Calculated properties

HfO₂, tetragonal, S.G. P42/nmc, cation sites 3.12% Ca and 3.12% W, stress-free, one quasi-random Hf30CaWO64 cell by HSE06 on r²SCAN+rVV10 geometries (remark: not checked against measurements) → ΔE_HOMO relative to the polar Pca2_1 phase, aligned at the anions -0.14 eV, conduction-band offset relative to the polar Pca21 phase (anion-aligned) 0.18 eV